DFT results

Ag$_6$ZnSn$_2$ intermetallic (Immm) by r²SCAN -> enthalpy of formation 0.1 eV per atom
platinum tin antimonide Pt$_2$SnSb$_3$ (Pm) by MS-PBEl -> enthalpy of formation -0.5 eV per atom